Crystal	Case	Functional	Remark	Transition-state energy, E_TS, with the bare neutral site and NH3 in the gas phase as the energy zero [eV]
oxygen vacancy near the a-SiO2/a-InGaZnO4 interface (model 2)	1.8 Å into the amorphous SiO2 from interface 1, total charge 0, reaction: Si-Si + NH3 → Si-NH2 + H-Si	HISS	one path at one site in one model; may include a change elsewhere in the stack; more than one step, with one saddle converged; not checked against measurements	0.61